Calculations on tetragonal Zr3TiN4 (space group #123) with PET-MAD-S 1.6 (machine-learned potential) yield a lowest optical phonon at the zone centre (negative if imaginary) of 121.0 cm⁻¹.
With GFN1-xTB (tight binding), we obtain for GaN (gallium mononitride) a lowest optical phonon at the zone centre (negative if imaginary) of 97.17 cm⁻¹.
Calculations on monoclinic PdNi3Ge4 (space group #11) with MACE-MPA-0 (machine-learned potential) yield a lowest optical phonon at the zone centre (negative if imaginary) of 80.29 cm⁻¹.
With PET-OMat-S (machine-learned potential), we obtain for orthorhombic In5AlP6 (space group #71) a lowest optical phonon at the zone centre (negative if imaginary) of -105.8 cm⁻¹.
Calculations on trigonal CsCu3O2 (space group #164) with PBEsol+U yield a lowest optical phonon at the zone centre (negative if imaginary) of 42.92 cm⁻¹.
With DFT (LDA), we obtain for rhombohedral CdSn2As2 (space group #166) a lowest optical phonon at the zone centre (negative if imaginary) of 70.00 cm⁻¹.
With DFT-PBE, we obtain for rhombohedral InAlO3 (space group #167) a lowest optical phonon at the zone centre (negative if imaginary) of -137.9 cm⁻¹.
In experiments on unstrained GaP (F-43m), the refractive index is 3.31 (visible). In experiments on unstrained GaP (cubic, F-43m), the electronic permittivity is 9. With r2SCAN+D3(BJ)-ATM, we obtain for wurtzite GaP (space group P63mc) (+1.5% biaxial strain in the (0001) plane) a lowest optical phonon at the zone centre (negative if imaginary) of 81.26 cm⁻¹, a mean electronic relative permittivity of 9.251 and a long-wavelength refractive index (mean over directions) of 3.042.
With DFT-PBEsol, we obtain for As2Sn2O7 (space group Fd-3m) a lowest optical phonon at the zone centre (negative if imaginary) of -297.5 cm⁻¹.
Calculations on orthorhombic BaSrHfTiO6 (space group #25) with DFT-PBE yield a lowest optical phonon at the zone centre (negative if imaginary) of 70.50 cm⁻¹, a mean electronic relative permittivity of 5.016 and a long-wavelength refractive index (mean over directions) of 2.240.
With MACE-MPA-0 (machine-learned potential), we obtain for SiGe (space group P3m1) a lowest optical phonon at the zone centre (negative if imaginary) of 63.07 cm⁻¹.
Calculations on tetragonal HfZrN2 (space group #123) (+0.8% biaxial strain in the (001) plane) with DFT-PBEsol yield a lowest optical phonon at the zone centre (negative if imaginary) of 175.1 cm⁻¹.
Calculations on GaAl2B2As5 (space group Imm2) (-2% uniaxial strain along [100]) with DFT-PBEsol yield a lowest optical phonon at the zone centre (negative if imaginary) of 62.22 cm⁻¹.
With PET-MAD-S 1.6 (machine-learned potential), we obtain for tetragonal MgZnO2 (space group #115) (+1% biaxial strain in the (001) plane) a lowest optical phonon at the zone centre (negative if imaginary) of 193.8 cm⁻¹.
Calculations on Nb3TaCo12 (space group R-3m) with SevenNet-0 (machine-learned potential) yield a lowest optical phonon at the zone centre (negative if imaginary) of 65.53 cm⁻¹.
Calculations on trigonal AlGa3N4 (space group #156) (-2.25% uniaxial strain along [11-20]) with DFT-PBEsol yield a lowest optical phonon at the zone centre (negative if imaginary) of 103.7 cm⁻¹.
Calculations on cubic HfNi2 (space group #227) (on the lattice of HfZn2) with PET-OMat-S (machine-learned potential) yield a lowest optical phonon at the zone centre (negative if imaginary) of -28.79 cm⁻¹.
With SevenNet-l3i5 (machine-learned potential), we obtain for Hg3Se2Te (space group Imm2) a lowest optical phonon at the zone centre (negative if imaginary) of 21.12 cm⁻¹.
Calculations on Au2In3Sb (space group R3m) with PET-OMAD-S (machine-learned potential) yield a lowest optical phonon at the zone centre (negative if imaginary) of 22.45 cm⁻¹.
With DFT-r2SCAN, we obtain for cubic LiZnF3 (space group #221) a lowest optical phonon at the zone centre (negative if imaginary) of -195.2 cm⁻¹, a mean electronic relative permittivity of 3.155, a long-wavelength refractive index (mean over directions) of 1.776 and a birefringence (extraordinary less ordinary index) of 0.000.
Calculations on Sn3Se2Te (space group P-3m1) (-1.5% biaxial strain in the (0001) plane) with SevenNet-0 (machine-learned potential) yield a lowest optical phonon at the zone centre (negative if imaginary) of -52.72 cm⁻¹.
Calculations on trigonal Ga5Al5C6P2 (space group #156) with MACE-MPA-0 (machine-learned potential) yield a lowest optical phonon at the zone centre (negative if imaginary) of 38.57 cm⁻¹.
Calculations on orthorhombic FePt3Co2 (space group #47) with EAM (force field) yield a lowest optical phonon at the zone centre (negative if imaginary) of 33.67 cm⁻¹.
Calculations on orthorhombic WMo (space group #67) with SevenNet-0 (machine-learned potential) yield a lowest optical phonon at the zone centre (negative if imaginary) of 59.58 cm⁻¹.
Calculations on tetragonal ZrTiO4 (zirconium titanate) (space group #119) (+4.5% biaxial strain in the (001) plane, other dimensions held) with DFT-PBE yield a lowest optical phonon at the zone centre (negative if imaginary) of -311.8 cm⁻¹ and a mean electronic relative permittivity of 5.727.
Calculations on Ti3VO8 (space group P2/m) with MACE-MPA-0 (machine-learned potential) yield a lowest optical phonon at the zone centre (negative if imaginary) of -101.7 cm⁻¹.
Calculations on SnO2 (space group P42/nmc) with DFT-PBE yield a lowest optical phonon at the zone centre (negative if imaginary) of 42.33 cm⁻¹.
With DFT-PBE, we obtain for trigonal BaAg2O2 (space group #164) a lowest optical phonon at the zone centre (negative if imaginary) of -49.45 cm⁻¹.
Calculations on GeSiS2Se2 (space group C2) with PET-OMat-S (machine-learned potential) (remark: doubtful: it relaxed to a cell whose proportions differ from the given one's by over 8%) yield a lowest optical phonon at the zone centre (negative if imaginary) of 51.56 cm⁻¹.
Calculations on tetragonal Sc3Ti2N3O4 (space group #119) with SevenNet-l3i5 (machine-learned potential) yield a lowest optical phonon at the zone centre (negative if imaginary) of -246.9 cm⁻¹.
Calculations on orthorhombic In3Pb (space group #65) with DFT-r2SCAN yield a lowest optical phonon at the zone centre (negative if imaginary) of 15.89 cm⁻¹.
With DFT-PBE, we obtain for zinc-blende BP (space group F-43m) (-1.5% uniaxial strain along [111]) a lowest optical phonon at the zone centre (negative if imaginary) of 803.4 cm⁻¹.